Computed values

Formula; Symmetry; Case; Theory; Near-Fermi-level density of states (DOS, window half-width ≈ 0.2 eV) [states/eV per atom]
HfPt₂CoSi₄; Pm; on the lattice of TiPt2CoSi4; DFT (PBEsol); 0.356
HfNb2N3; P-3m1; -; DFT (PBE); 0.420